DFT results

Formula, Space group, Case, Method, Remark, Result
MgAuCu2, I4/mmm, -, PBEsol, -, density of states within about 0.2 eV of the Fermi level 0.294 states/eV per atom; mean Fermi velocity 10.87 10⁵ m/s
Ti4VPd3, P4/mmm, "(110) surface, 4.1 Å film", PBEsol, -, density of states within about 0.2 eV of the Fermi level 1.354 states/eV per atom; spin polarisation near the Fermi level 4.88 %; largest spin moment on one atom 0.686 μB
Sc3CuAl2, P4/mmm, -, PBEsol, -, density of states within about 0.2 eV of the Fermi level 0.692 states/eV per atom
(10-10)-oriented Ba2LaAg6 surface, P6/mmm, 7.2 Å film, r2SCAN, doubtful, density of states within about 0.2 eV of the Fermi level 0.661 states/eV per atom
(10-11)-oriented Pd2NiSn4 surface, R-3m, 10.8 Å film, PBEsol, -, density of states within about 0.2 eV of the Fermi level 0.497 states/eV per atom
(101)-oriented MoSi2-type Au2Al surface, I4/mmm, 6.2 Å film, PBEsol, -, density of states within about 0.2 eV of the Fermi level 0.365 states/eV per atom
Au5Cu4, -, "(001) slab, about 7 Å thick, with Li for the outermost Au", LDA, doubtful, density of states within about 0.2 eV of the Fermi level 0.285 states/eV per atom
Hf2CoNi6, -, "(001) slab, about 12 Å thick (on the ordered crystal's own axes), with Pt for the outermost Ni", WC, -, density of states within about 0.2 eV of the Fermi level 0.991 states/eV per atom; spin polarisation near the Fermi level -22.07 %; largest spin moment on one atom 0.849 μB
(001)-oriented Ca3RhCu surface, Pmmn, 12.9 Å film, HSE06, -, density of states within about 0.2 eV of the Fermi level 0.328 states/eV per atom
Ba2Sr2Zn, I4/mmm, "(001) surface, 13.4 Å film", r2SCAN, -, density of states within about 0.2 eV of the Fermi level 1.278 states/eV per atom
PdCu3, -, "(100) slab, about 7 Å thick", PBEsol, -, density of states within about 0.2 eV of the Fermi level 0.357 states/eV per atom
Ta2CoSi2, C2/m, "(100) surface, 4.2 Å film", r2SCAN, -, density of states within about 0.2 eV of the Fermi level 0.776 states/eV per atom
Mn3N2, -, "(101) slab, about 11 Å thick, with Fe for the outermost Mn", HSE06, -, density of states within about 0.2 eV of the Fermi level 0.215 states/eV per atom; spin polarisation near the Fermi level 0.34 %; largest spin moment on one atom 3.551 μB
(11-20)-oriented IrCo surface, P-6m2, 4.0 Å film, HISS, -, density of states within about 0.2 eV of the Fermi level 0.156 states/eV per atom; spin polarisation near the Fermi level 0.86 %; largest spin moment on one atom 2.480 μB
Y3Ir2NiAl3, P-62m, -, HSEsol, -, density of states within about 0.2 eV of the Fermi level 0.475 states/eV per atom
(100)-oriented TiNiGe2 surface, P4/nmm, 3.7 Å film, HSE03, -, density of states within about 0.2 eV of the Fermi level 0.757 states/eV per atom